First-principles data

Zn substituting for Cu at the (211) twin boundary in θ-CuAl2, 2.71 solute atoms per nm² / r²SCAN (remark: may include another fault beside the boundary) / nearest-neighbor Zn-Cu distance (shortest) 2.37 Å / nearest-neighbor Zn-Al distance (shortest) 2.61 Å / Bader partial charge on the Zn solute -0.77 e / GB expansion along the plane normal, referenced to the clean GB 0.05 Å